an atomic N overlayer on Rh(100) (N coverage of 10.4 atoms/nm²) was studied in RPBE on rescaled rev-vdW-DF2 geometries (remark: the same calculation in rev-vdW-DF2 missed its lab check on pure metals; metastable, as a structure with two adatoms bonded lies lower), where its integral adsorption energy per N atom relative to gaseous NH<sub>3</sub> − 3/2 H<sub>2</sub>, negative if exothermic equals 1.18 eV.
Within rev-vdW-DF2, a layer of atomic N on the Si-terminated tetragonal WSi2(112) surface (N coverage of 9.7 atoms/nm²) (remark: this method missed its lab check on pure metals; the layer reconstructs the surface, and other reconstructions may be lower; metastable, as a structure with one of the layer's atoms under the surface lies lower) is found to have an integral adsorption energy per N atom relative to gaseous NH<sub>3</sub> − 3/2 H<sub>2</sub>, negative if exothermic of 0.03 eV.
a layer of atomic N on stepped Ru(10-15) (N coverage of 4.9 atoms/nm²) was studied in rev-vdW-DF2 (remark: this method missed its lab check on pure metals), where its integral adsorption energy per N atom relative to gaseous NH<sub>3</sub> − 3/2 H<sub>2</sub>, negative if exothermic equals -0.12 eV.